First-principles data

Formula & System & Theory & Remark & Result \\
\hline
amorphous InGaZnO4 & Zn atom (bonded to 3 O; to 4 O without the defect; 2.60 Å from the defect) at an O vacancy (charge 0; the missing O was bonded to 1 Ga and 3 Zn; nearest metals Ga at 1.5 Å, Zn at 1.5 Å, Zn at 2.6 Å, Zn at 2.7 Å and Ga at 3.6 Å) & HSE06 on r²SCAN geometries & such values missed their lab check; a learned potential made the glass & quadrupole coupling C_Q of ⁶⁷Zn 47.2 MHz \\
(010) surface of m-phase (P21/c) ZrO2 & with water at a chemical potential of -1.0 eV from a free molecule's energy at 0 K, lowest termination found & r²SCAN+rVV10 & not checked against measurements & water coverage 7.5 H2O per nm² \\